When single W atom on Se-deficient freestanding monolayer 1T-HfSe2, one Se atom removed from the top surface is calculated with RPBE on r²SCAN+rVV10 geometries (remark: the same calculation in r2SCAN+rVV10 missed its lab check), the depth of the deepest binding site below the free-atom energy (positive if bound) is 4.16 eV and the energy change from an adatom on the pristine sheet to the most stable site is -0.32 eV.
When the gas-phase dissociative electron attachment e⁻ + MoMe6 → MoMe5⁻ + CH3 is calculated with ωB97M-V//ωB97X-D3(BJ) (remark: not checked against measurements), the minimum energy thermochemically required for the reaction at 0 K is -0.38 eV.
When an isolated Kr⁰–Cd⁰ atom pair (head-on approach along the lowest potential curve found, at the stated c.m. energy) is calculated with scalar-relativistic ωB97M-V (remark: not checked against measurements), the minimum approach distance at an energy of 1 eV is 2.556 Å, the minimum approach distance at an energy of 3 eV is 2.179 Å, the minimum approach distance at an energy of 10 eV is 1.798 Å, the minimum approach distance at an energy of 30 eV is 1.483 Å, the minimum approach distance at an energy of 100 eV is 1.167 Å and the minimum approach distance at an energy of 300 eV is 0.918 Å.
We ran ωB97M-V//ωB97X-D3(BJ) on gaseous AlMe(OSiMe3) (name: methyl(trimethylsiloxo)aluminium) and found that its Al 3s character of the vertically ionized orbital is 37 %, its Al 3p character of the vertically ionized orbital is 29 %, its C 2p character of the vertically ionized orbital is 13 %, its O 2p character of the vertically ionized orbital is 7 %, its fraction of the vertically ionized orbital outside the occupied free-atom shells is 7 % and its rms radius of the hole orbital for vertical ionization is 1.9 Å.
We ran r²SCAN+rVV10 on α-quartz SiO2(0001) (9.7 geminal silanols per nm²) with adsorbed NH (not dissociated, surface concentration 0.70E14 cm-2) (remark: at best metastable, as a reacted form is lower in r2SCAN+rVV10) and found that its energy cost of deforming the surface to its adsorbed geometry is 1.65 eV, its adsorbate preparation energy is 0.01 eV, its interaction energy (E_int) of the distorted fragments, adsorbate and surface is -2.01 eV, its Ec^nl contribution to E_ads is -0.12 eV, its change in zero-point energy upon adsorption is 0.23 eV and its highest harmonic vibrational frequency of the adsorbate is 3439 cm^-1.
We ran RPBE//r²SCAN+rVV10 on the reaction OH* + CF3COOH → O2CCF3* + H2O (surface group's replacement) on hydroxylated rutile SnO2(110) (4.7 terminal OH nm⁻², 4.7 bridging OH nm⁻²) (A = 1.29 nm² per surface cell) (remark: not checked against measurements; sensitive to the slab's thickness) and found that its E_ads before reaction (negative = bound) is -0.13 eV, its reaction energy from separated reactants to separated products is 0.36 eV, its energy change from the separated reactants to the separated products, at the energetically preferred site found is 0.10 eV, its ΔE_rxn from the separated reactants to the adsorbed products, prior to desorption is 0.19 eV and its energy required to desorb the gaseous product is 0.16 eV.
We ran r²SCAN on r²SCAN+rVV10 geometries on a surface Mo atom (bonded to 2 O and 10 Mo, and to N of the adsorbate; 1.1 Å below the adsorbate-free surface's top heavy atom) beside intact adsorbed benzotriazole on O-covered Mo(110) (0.50 ML, threefold sites, 2×1) (adsorption density 0.89 nm⁻²) and found that its ground-state partial charge on Mo from Bader analysis is 0.78 e and its Bader charge of Mo with the core hole (hole charge included) is 0.32 e.
When gaseous SiCl2(OH) (name: dichloro(hydroxo)silicon) is calculated with binary-encounter-Bethe (BEB) theory on Hartree-Fock orbitals with an ωB97M-V threshold (remark: not checked against measurements), the electron-impact ionisation rate coefficient for Maxwellian electrons at kT = 2 eV is 2.4e-16 m³/s, the electron-impact ionisation rate coefficient for Maxwellian electrons at kT = 3 eV is 1.9e-15 m³/s, the electron-impact ionisation rate coefficient for Maxwellian electrons at kT = 5 eV is 1.3e-14 m³/s and the electron-impact ionisation rate coefficient for Maxwellian electrons at kT = 10 eV is 6.9e-14 m³/s.